First-principles data

formula & theory & remark & computed insulator gap [eV] \\
\hline
amorphous ZrO2 on AlGaAs2 & dielectric-dependent PBE0 & a learned potential made the glass; this method failed its lab check & 5.448 \\
a-La$_2$Ti$_2$O$_7$/GaN insulator-semiconductor interface & dielectric-dependent PBE0 & a learned potential made the glass & 5.089 \\
a-Mg$_{0.6}$La$_{0.4}$O$_{1.2}$/ML MoSe$_2$ insulator-semiconductor interface & dielectric-dependent PBE0 & a learned potential made the glass; this method failed its lab check & 5.393 \\
a-Al$_{0.9}$In$_{0.1}$O$_{1.5}$/GaN insulator-semiconductor interface & dielectric-dependent PBE0 & a learned potential made the glass & 6.052 \\
a-Al$_{0.8}$Ga$_{0.2}$O$_{1.29}$N$_{0.14}$/GaN insulator-semiconductor interface & dielectric-dependent PBE0 & a learned potential made the glass & 6.119 \\
amorphous Hf0.6Ca0.4O1.37N0.15 on 4H-SiC & dielectric-dependent PBE0 & a learned potential made the glass & 5.235 \\
a-Ti$_{0.9}$Sc$_{0.1}$O$_{1.95}$/Ge insulator-semiconductor interface & dielectric-dependent PBE0 & a learned potential made the glass; this method failed its lab check & 4.768 \\
a-Ge$_{0.9}$Zr$_{0.1}$O$_2$/ML MoS$_2$ insulator-semiconductor interface & dielectric-dependent PBE0 & a learned potential made the glass; this method failed its lab check & 6.525 \\
a-Ge$_{0.8}$Al$_{0.2}$O$_{1.9}$/4H-SiC insulator-semiconductor interface & dielectric-dependent PBE0 & a learned potential made the glass & 6.556 \\
a-Ti$_{0.9}$Zn$_{0.1}$O$_{1.9}$/GaN insulator-semiconductor interface & dielectric-dependent PBE0 & a learned potential made the glass & 4.614 \\
a-Al$_2$Zr$_2$O$_7$/GaN insulator-semiconductor interface & dielectric-dependent PBE0 & a learned potential made the glass & 6.333 \\
a-Ge$_{0.6}$Ba$_{0.4}$O$_{1.6}$/4H-SiC insulator-semiconductor interface & dielectric-dependent PBE0 & a learned potential made the glass & 6.058 \\
a-Tb$_{0.6}$Sc$_{0.4}$O$_{1.5}$/4H-SiC insulator-semiconductor interface & dielectric-dependent PBE0 & a learned potential made the glass; 4f levels left out & 5.679 \\
a-TiO$_{1.22}$N$_{0.52}$/Ge insulator-semiconductor interface & dielectric-dependent PBE0 & a learned potential made the glass; this method failed its lab check & 3.086 \\
a-Hf$_{0.7}$Ca$_{0.3}$O$_{1.7}$/GaN insulator-semiconductor interface & dielectric-dependent PBE0 & a learned potential made the glass & 6.315 \\
amorphous Ta0.9Al0.1O2.4 on SiGe & dielectric-dependent PBE0 & a learned potential made the glass; this method failed its lab check & 5.747 \\
a-Y$_{0.9}$Nb$_{0.1}$O$_{1.6}$/GaN insulator-semiconductor interface & dielectric-dependent PBE0 & a learned potential made the glass & 5.696 \\
amorphous InTaO4 on monolayer MoS2 & dielectric-dependent PBE0 & a learned potential made the glass; this method failed its lab check & 4.713 \\
a-BO$_{0.91}$N$_{0.39}$/GaN insulator-semiconductor interface & dielectric-dependent PBE0 & a learned potential made the glass & 8.108 \\
a-Ga$_2$Mg$_2$O$_5$/4H-SiC insulator-semiconductor interface & dielectric-dependent PBE0 & a learned potential made the glass & 5.152 \\
a-BScO$_3$/4H-SiC insulator-semiconductor interface & dielectric-dependent PBE0 & a learned potential made the glass & 7.491 \\
a-DyTaO$_4$/4H-SiC insulator-semiconductor interface & dielectric-dependent PBE0 & a learned potential made the glass; 4f levels left out & 5.837 \\
a-La$_{0.7}$Hf$_{0.3}$O$_{1.41}$N$_{0.16}$/4H-SiC insulator-semiconductor interface & dielectric-dependent PBE0 & a learned potential made the glass & 4.604 \\
a-Al$_{0.5}$B$_{0.5}$O$_{0.6}$N$_{0.6}$/Si insulator-semiconductor interface & dielectric-dependent PBE0 & a learned potential made the glass; this method failed its lab check & 5.808 \\